{"formula": "gas-phase ion-pair formation e⁻ + GeCl(NMe2) → GeCl⁻ + NMe2⁺ (rearranged) + e⁻", "xc": "ωB97M-V//ωB97X-D3(BJ)", "remark": "not checked against measurements", "thermochemical threshold at 0 K [eV]": 7.81}
{"formula": "aqueous cleavage of the Si-O bond of Si(OH)3-OAl(OH)3⁻ (a cluster model of a silicate of Al) by HF with H3O⁺", "case": "with 3 extra water molecules treated explicitly, 1 mol L⁻¹ preassembled etchant, via an associative pathway", "xc": "PBE0-D3(BJ)/SMD//B3LYP-D4", "remark": "this method missed its lab check; includes the metal's uptake of water; the metal may hold too few waters; forms with a further bridge, which can be much lower, were left out", "relative Gibbs energy of the pre-reactive complex (25 °C, separated reactants as zero) [kJ/mol]": -37.6, "Gibbs free energy of the first transition state (Si-F bond formation) relative to the separated reactants at 25 °C [kJ/mol]": 10.2, "Gibbs free energy at 25 °C of adduct intermediate Int1 referenced to the infinitely separated reactants [kJ/mol]": 3.0, "Gibbs free energy of TS2 (2 H transfers) relative to the separated reactants at 25 °C [kJ/mol]": -7.3}
{"formula": "a-In–Ga–Zn–O with cation ratio In:Ga:Zn = 1:3:2", "case": "O atom (bonded to 1 Ga and 2 Zn; 2.60 Å from the defect) at interstitial H (charge -1; as a hydroxyl; nearest metals Ga at 2.4 Å, Ga at 2.7 Å, Ga at 2.7 Å, Zn at 2.7 Å and Zn at 2.7 Å)", "xc": "DFT (r2SCAN)", "remark": "such values missed their lab check; a learned potential made the glass; metals trap two of the electrons, and in HSE06 such forms are almost never as stable as charge +1; includes a lasting rearrangement of the glass", "¹⁷O C_Q [MHz]": 4.90, "electric field gradient asymmetry parameter": 0.44}
{"formula": "reaction Ru(tmm)(CO)3* → Ru(CH2C(CH)CH2)(CO)3* + H* on Ru(10-15) precovered with 8.9 O per nm²", "case": "1.69 nm² cell, tmm: trimethylenemethane", "xc": "r²SCAN+rVV10//rev-vdW-DF2", "remark": "the same calculation in rev-vdW-DF2 missed its lab check on clean surfaces' barriers; the layer has a lower arrangement that the search missed; the layer rearranges into a higher form than its reference, and a lower one may exist; the search may have missed a lower arrangement of the layer; the barrier may be too low, as DFT didn't follow the whole path", "TS energy vs. gas-phase reactant [eV]": -2.07, "change in transition-state energy from the clean surface, with both energies relative to the gas [eV]": 2.63}
{"formula": "corundum (alumina)", "case": "vanadium substitutional on Al, charge -1, spin 3/2, about C3 symmetry, nucleus: O with 3 Al at 1.80 to 1.92 Å and 1 V at 2.03 Å, 2.03 Å from the atom with the most spin, mean of 3 alike", "xc": "PBEsol on HSE06 geometries", "¹⁷O isotropic hyperfine coupling constant [MHz]": 2.48, "¹⁷O anisotropic hfi parameter (A∥ − a)/2 [MHz]": 1.06, "¹⁷O nuclear quadrupole coupling e²Qq/h [MHz]": 1.98, "site spin magnetisation (Voronoi-cell integration) [electrons]": 0.064}
{"formula": "4H-silicon carbide", "case": "S–B defect pair (SC–BSi), 4H structure, net charge 0, C3v-symmetric geometry", "xc": "RPBE at r²SCAN's lattice", "average distance between the defect B atom and 3 neighboring C atoms [angstrom]": 1.688}
{"formula": "Zr (zirconium)", "sg": "P6₃/mmc", "case": "In diffusion via vacancies, substitutional on the Zr site, paired with V_Zr", "xc": "PBEsol on r²SCAN geometries", "remark": "not checked against measurements", "in-plane migration barrier, (001) plane [eV]": 0.79, "upper limit on the migration energy for diffusion in all three dimensions [eV]": 0.86, "E_saddle,max (solute hops) − E_min (solute–vacancy pair) [eV]": 0.79, "impurity–vacancy binding energy (positive if attractive) [eV]": 0.04}
{"formula": "monoclinic zirconia", "case": "Y substitutional on Zr (YZr), charge +1, spin 1, about C1 symmetry, nucleus: O with 3 Zr at 2.09 to 2.40 Å and 1 O at 2.26 Å, 2.68 Å from the atom with the most spin", "xc": "DD-PBE0 on HSE06 geometries", "remark": "a lower, rearranged state exists", "¹⁷O isotropic hyperfine coupling constant [MHz]": -31.1, "¹⁷O anisotropic hfi parameter (A∥ − a)/2 [MHz]": -35.4, "¹⁷O nuclear quadrupole coupling e²Qq/h [MHz]": -7.50, "site spin magnetisation (Voronoi-cell integration) [electrons]": 0.539}
{"formula": "the gas-phase ligand exchange Ni(C2H5)Cl + Zn(C2H5)2 → Ni(C2H5)2 + Zn(C2H5)Cl", "xc": "ωB97X-D3(BJ)", "new Ni–C bond length in the first product [angstrom]": 1.86, "first-product Mayer bond order for the newly created Ni–C bond": 0.88, "first product's Hirshfeld charge on nickel [e]": 0.07, "Zn–Cl internuclear separation for the new bond in the second-listed product [angstrom]": 2.11, "Mayer bond order (MBO) of the newly formed Zn–Cl bond in the second product": 1.02, "Hirshfeld (stockholder) charge on the second product's Zn atom [e]": 0.50}
{"formula": "homogeneous gas-phase protolytic reaction between WO₂(NH₂)Cl and NH₃ producing WO₂(NH₂)₂ and HCl", "xc": "transition-state theory with Eckart tunneling on ωB97M-V//ωB97X-D3(BJ)", "remark": "this method missed its lab check on rates", "log10 of the bimolecular rate constant in cm³/(molecule·s) at 100 °C (high-pressure limit)": -21.7, "log10 of the bimolecular rate constant in cm³/(molecule·s) at 200 °C (high-pressure limit)": -19.9, "log10 of the bimolecular rate constant in cm³/(molecule·s) at 300 °C (high-pressure limit)": -18.8, "log10 of the bimolecular rate constant in cm³/(molecule·s) at 400 °C (high-pressure limit)": -17.9}
{"formula": "a free-standing (001) film of 4 cation layers cut from polar orthorhombic (Pca21) Hf0.5Zr0.5O2", "case": "polar axis c, Hf and Zr in alternate planes, with 2 H2O taken up on each face per 26 Å² cell", "xc": "LDA on r²SCAN+rVV10 geometries", "remark": "not checked against measurements", "polymorph energy of the bulk from which the slab was cut, measured from the monoclinic (P21/c) bulk [meV per cation]": 43.9}
{"formula": "added argon atom in amorphous Ti₃₅Al₁₅N₅₀", "case": "in one cell, at the most stable site, with nearby atoms Ti 2.44, Al 2.70, N 2.70, N 2.76, Ti 2.89, Ti 3.03 Å away, without zero-point energy", "xc": "PBEsol on rescaled r²SCAN geometries", "remark": "not checked against measurements; the glass itself settled at a site, which makes this unsure; a most stable site has a host atom moved to another place, and a lower one may have been missed; a learned potential made the glass", "solution energy of argon at the most stable site per atom, w.r.t. Ar gas [eV]": 2.12}
{"formula": "gaseous HfOCl2", "case": "name: dichlorooxohafnium", "xc": "G0W0@ωB97X-D3(BJ)//ωB97X-D3(BJ)", "remark": "not checked against measurements", "IE of occupied level 7, numbered from the top with degenerate levels merged [eV]": 12.8, "IE of occupied level 8, numbered from the top with degenerate levels merged [eV]": 13.3, "IE of occupied level 9, numbered from the top with degenerate levels merged [eV]": 13.8, "IE of occupied level 10, numbered from the top with degenerate levels merged [eV]": 24.7, "IE of occupied level 11, numbered from the top with degenerate levels merged [eV]": 24.8, "IE of occupied level 12, numbered from the top with degenerate levels merged [eV]": 26.9}
{"formula": "wurtzite AlN", "sg": "P63mc", "case": "Ga on Al's site next to Ti on Al's site, charge 0, spin 1/2, about C1 symmetry, nucleus: Al with 4 N at 1.88 to 1.90 Å, 3.0 Å from the atom with the most spin", "xc": "PBEsol on HSE06 geometries", "remark": "the sign means little, as η is near 1", "²⁷Al quadrupolar coupling constant [MHz]": -2.13}
{"formula": "NbP (niobium phosphide)", "sg": "I4₁md", "case": "unsupported (112) film with a thickness of 0.66 nm, made, thickness: 6 atomic layers, non-equivalent faces, top termination: Nb, top-side adsorbate: O (ordered, 3.4 atoms/nm²), T = 300 K, J ∥ [111̄]", "xc": "PBEsol + non-self-consistent spin-orbit coupling on rescaled r²SCAN geometries", "remark": "not checked against measurements", "conductance per unit width in the ballistic limit [G₀/nm]": 2.13, "Sharvin conductance per unit area [×10¹⁵ S/m²]": 0.253, "ratio of ballistic conductance per cross-sectional area to that of the bulk": 7.17, "σ/σ_bulk in the constant relaxation time approximation with τ = τ_bulk": 4.42}
{"formula": "TaC", "sg": "Fm-3m", "case": "free-standing 0.79 nm diameter [110] nanowire, 14 atoms per repeat, as Ta7C7", "xc": "RPBE on rescaled r²SCAN geometries", "remark": "this method missed its lab check on elements' work functions", "work function [eV]": 4.24}
{"formula": "bixbyite In2O3", "sg": "Ia-3", "case": "Os on In's site, on the In site with 6 O neighbours at a mean 2.18 Å, net spin 2 μB at charge +3 and 3 μB at charge +2, in a metastable form at charge +3", "xc": "HSE06 + one-dimensional multiphonon theory", "remark": "the carrier changes its orbital on the way; other routes probably dominate; such values missed their lab check badly, and real capture can be far faster", "σn(T = 300 K) for direct multiphonon capture of an electron at a defect of charge +3 [cm²]": 1.1e-19, "σn(T = 150 K) for direct multiphonon capture of an electron at a defect of charge +3 [cm²]": 1.9e-20, "σn(T = 450 K) for direct multiphonon capture of an electron at a defect of charge +3 [cm²]": 7.2e-19, "Cn (300 K, direct multiphonon capture, defect charge q = +3 before capture) [cm³/s]": 2.7e-12, "thermal activation energy of σn near 300 K, electron capture at q = +3 [eV]": 0.11}
{"formula": "amorphous indium-zinc oxide (5:1 In:Zn)", "case": "In atom (bonded to 6 O; 3.78 Å from the defect) at an O vacancy (charge 0; the missing O was bonded to 4 In; nearest metals In at 1.9 Å, In at 1.9 Å, In at 2.3 Å, In at 2.4 Å and In at 3.8 Å)", "xc": "DFT (r2SCAN)", "remark": "not checked against measurements; a learned potential made the glass; it may ionize in a larger cell; with the core hole its sign may differ", "initial-state In 1s core-level binding energy shift relative to the In average in the defect-free film [eV]": -0.37, "initial-state In 1s core-level binding energy shift relative to the same atom in the defect-free structure [eV]": 0.13}
{"formula": "bare Ta(110) surface", "case": "reaction NH3 → NH2* + H* (dissociative adsorption), surface cell area 1.23 nm²", "xc": "RPBE//r²SCAN+rVV10", "remark": "not checked against measurements", "E_ads before reaction (negative = bound) [eV]": -0.72, "overall reaction energy, from the separated reactants to the product [eV]": -1.72}
{"formula": "amorphous indium-zinc oxide (1:5 In:Zn)", "case": "hydroxyl's O at interstitial H (charge -1; with two electrons trapped on metals)", "xc": "DFT (r2SCAN)", "remark": "such values missed their lab check; a learned potential made the glass; most sites may ionize in a larger cell; some sites include a lasting rearrangement of the glass; most sites are probably less stable than at charge +1", "average absolute quadrupolar coupling constant C_Q of O-17, 11 sites bonded to 3 Zn [MHz]": 5.09}
{"formula": "heavily Cd-doped InAlP₂ (P-4m2) with 3.12% substitution on the In sublattice (3.4×10²⁰ cm⁻³)", "case": "ordered alloy, periodically repeated neutral dopants, lattice constants fixed at the undoped r2SCAN values, no SOC", "xc": "TASK on r²SCAN geometries", "remark": "not checked against measurements", "EV − EF [eV]": 0.133, "CBM position above EF [eV]": 2.662}
{"formula": "model 2 of the SiO₂/Si(111) interface", "case": "Si dangling bond (backed by three O) (charge +1; 1.0 Å into the amorphous SiO2 from the interface; nearest its centre are Si at 0.0 Å, O at 1.6 Å and O at 1.6 Å) in a stack", "xc": "PBEsol on HSE06 geometries", "remark": "atoms' shifts narrowly missed their lab check; one small model of the interface", "initial-state contribution to the defect-induced O 1s binding-energy shift ΔEB of an individual atom 3.4 Å from the defect center (algebraically higher of 2 distinct shifts at that distance) [eV]": 0.76, "O 1s ΔBE due to the defect (initial state, single atom, r = 3.6 Å from the defect centre) [eV]": 0.49, "O 1s ΔBE due to the defect (initial state, single atom, r = 3.7 Å from the defect centre) [eV]": 0.27, "Si 2p ΔBE due to the defect (initial state, single atom, r = 3.9 Å from the defect centre) [eV]": 0.43}
{"formula": "bare MgO(100) surface", "case": "ligand transfer O* + SOBr2 → O-SOBr* + Br*, which hands Br to a top Mg atom (originally bonded to 5 O), surface unit cell of 1.41 nm²", "xc": "r²SCAN+rVV10", "remark": "not checked against measurements; the ligand ends on another atom", "intrinsic activation energy (relative to the adsorbed reactant) [eV]": 0.62, "transition-state energy relative to the separated reactants [eV]": -0.65, "reverse barrier (from the adsorbed state) [eV]": 1.17}
{"formula": "near-interface Se vacancy with one extra O atom in the a-Al₂O₃/1L WSe₂ stack", "case": "1.6 Å from interface 1, on the WSe₂ monolayer side", "xc": "HSE06+D3(BJ)", "remark": "one site in one model; includes a wider rearrangement of the stack; not checked against measurements", "passivation energy relative to molecular O₂, EF at mid-gap of single-layer WSe₂, negative when exothermic [eV]": -4.54, "passivation reaction energy (negative if exothermic) from H2O, releasing H2 (Fermi level at mid-gap of monolayer WSe2) [eV]": -1.92}